Simulation summary

splitting of surface-bound CH3F into surface-bound CH3 and one fluorine adatom on the molybdenum/silicon-terminated (110) face of tetragonal MoSi2
functional: rev-vdW-DF2
C-F distance in the transition state (breaking bond): 2.01 Å
magnitude of the transition state's imaginary frequency (rigid slab): 377 cm-1
net Bader charge on the adsorbate in the transition state: -0.39 e
zero-point correction to the forward barrier: -0.14 eV